According to HISS, Se substituting for Cu in Ca2CuO3 [Immm] (1 in 5) has a DOS within ~0.4 eV of EF of 0.056 states/eV per atom.
At the r2SCAN level, orthorhombic ScNbP [Pnma, No. 62] shows a DOS within ~0.4 eV of EF of 0.442 states/eV per atom.
According to PBEsol, a Cr atom occupying an Al lattice site in L21 NbRu2Al (site fraction 1/8) has a DOS within ~0.4 eV of EF of 0.259 states/eV per atom, a spin polarization near EF of 38.07 %, a total spin moment per cell of 2.307 μB and a maximum local spin moment of 2.230 μB.
According to PBEsol, a neutral Al-site vacancy (site 1 of 4) in tetragonal IrCu2Al9 [P4/mmm, No. 123] (simulation box of 48 atoms) has a DOS within ~0.4 eV of EF of 0.338 states/eV per atom.
At the PBEsol level, hexagonal La2IrGe3 [P6/mmm, No. 191] shows a DOS within ~0.4 eV of EF of 0.437 states/eV per atom.
At the HSE06 level, a Zn atom occupying a Cu lattice site in tetragonal Hf3Cu [P4/mmm, No. 123] (site fraction 1/8) shows a DOS within ~0.4 eV of EF of 0.693 states/eV per atom.
At the r2SCAN+rVV10 level, a Co atom occupying a Mn lattice site in B2 NiMn (site fraction 1/16) shows a DOS within ~0.4 eV of EF of 0.533 states/eV per atom, a spin polarization near EF of -41.47 %, a total spin moment per cell of 73.66 μB and a maximum local spin moment of 3.819 μB.
At the r2SCAN+SOC level, orthorhombic LaPd2Ge [Pnma, No. 62] shows a DOS within ~0.4 eV of EF of 0.390 states/eV per atom.
According to HSE06, tetragonal Y2Ni3InGe4 [P-4m2, No. 115] has a DOS within ~0.4 eV of EF of 0.292 states/eV per atom.
At the r2SCAN level, Sn substituting for In (4-fold site) in CaIn5O8 [F-43m] (1 in 20) shows a DOS within ~0.4 eV of EF of 0.077 states/eV per atom.
At the MS0 level, a Cd atom occupying a Mg lattice site in tetragonal SrMg4Y3 [P4/mmm, No. 123] (site fraction 1/16) shows a DOS within ~0.4 eV of EF of 0.890 states/eV per atom.
According to r2SCAN+SOC, a neutral Pt-on-Nb antisite (site 2 of 2) in a sheet of PtSnNb2S8 (simulation box of 36 atoms) has a DOS within ~0.4 eV of EF of 0.244 states/eV per atom.
According to PBEsol, monoclinic WNbCr2C3 [Cm, No. 8] has a DOS within ~0.4 eV of EF of 0.738 states/eV per atom, a spin polarization near EF of 19.26 % and a maximum local spin moment of 0.710 μB.
According to HSE06, orthorhombic TiIr [Cmcm, No. 63] has a DOS within ~0.4 eV of EF of 0.441 states/eV per atom.
At the MS-B86bl level, a Bi atom occupying a vanadium lattice site in L12 VPd3 (site fraction 1/8) (remark: not the ground state) shows a DOS within ~0.4 eV of EF of 0.787 states/eV per atom, a spin polarization near EF of 50.38 %, a total spin moment per cell of 9.858 μB and a maximum local spin moment of 1.731 μB.
At the HSE06 level, a neutral Hf-on-Nb antisite in Hf4NbN4 [I4/m] (36-atom cell) shows a DOS within ~0.4 eV of EF of 0.254 states/eV per atom.
At the HSE06 level, a Pt atom occupying an Ir lattice site in trigonal IrSn [P-3m1, No. 164] (site fraction 1/18) shows a DOS within ~0.4 eV of EF of 0.316 states/eV per atom.
According to HSE06, Ga substituting for Ti in TiCr2 [Fd-3m] (1 in 8) has a DOS within ~0.4 eV of EF of 0.471 states/eV per atom.
According to SOGGA, hexagonal BaPt4In6 [P-6m2, No. 187] has a DOS within ~0.4 eV of EF of 0.367 states/eV per atom.
According to r2SCAN, rhombohedral Pd3In2S2 [R-3m, No. 166] has a DOS within ~0.4 eV of EF of 0.411 states/eV per atom.
According to HISS, tetragonal MgIn4Ga4 [I4/mmm, No. 139] has a DOS within ~0.4 eV of EF of 0.346 states/eV per atom.
According to HSE06, a neutral Ge-on-Ir antisite (site 3 of 3) in tetragonal Sr2Ir4GeSb3 [P-4m2, No. 115] (simulation box of 30 atoms) has a DOS within ~0.4 eV of EF of 0.377 states/eV per atom.
According to PBEsol+SOC, a Bi atom occupying a Mn lattice site (12-fold site) in cubic Mn4N [Pm-3m, No. 221] (with 12.5% bismuth) (remark: doubtful) has a DOS within ~0.4 eV of EF of 0.861 states/eV per atom, a total spin moment per cell of 0.095 μB, a maximum local spin moment of 3.329 μB and a magnitude of the largest atomic orbital magnetic moment of 0.029 μB.
According to HSE06, a Ca atom occupying a Pd lattice site in cubic PdAl2 [Fm-3m, No. 225] (with 7.69% calcium) has a DOS within ~0.4 eV of EF of 0.288 states/eV per atom.
According to HSE06, a W atom occupying an Au lattice site in B11 TiAu [P4/nmm, No. 129] (site fraction 1/16) has a DOS within ~0.4 eV of EF of 0.434 states/eV per atom.
According to PBEsol, tetragonal Ti4In2C [I41/amd, No. 141] has a DOS within ~0.4 eV of EF of 0.771 states/eV per atom, an isotropic shear modulus μ (Hill approximation) of 69.53 GPa, a VRH-averaged elastic modulus E of 177.7 GPa, a C11 of 266.0 GPa, a C12 of 73.48 GPa and a C13 of 84.24 GPa.
At the r2SCAN level, a neutral Sr-site vacancy in cubic Sr3Ta4O12 [Im-3, No. 204] (simulation box of 38 atoms) shows a DOS within ~0.4 eV of EF of 0.146 states/eV per atom.
At the r2SCAN-L level, monoclinic Cu3AgP4Se4 [Pm, No. 6] shows a DOS within ~0.4 eV of EF of 0.193 states/eV per atom.
At the PBEsol level, trigonal LaPtSn [P31m, No. 157] shows a DOS within ~0.4 eV of EF of 0.393 states/eV per atom.
According to r2SCAN+rVV10, Sr8Mg4In12Al15Cd [I-4m2] has a DOS within ~0.4 eV of EF of 0.246 states/eV per atom.
According to r2SCAN, a neutral Fe-site vacancy in tetragonal Sc2FeAu [P4/mmm, No. 123] (simulation box of 32 atoms) has a DOS within ~0.4 eV of EF of 0.520 states/eV per atom.
According to HSE06, a neutral Ru-site vacancy (next to 8 Al) in orthorhombic RuCoAl2 [Pmm2, No. 25] (simulation box of 24 atoms) has a DOS within ~0.4 eV of EF of 0.257 states/eV per atom.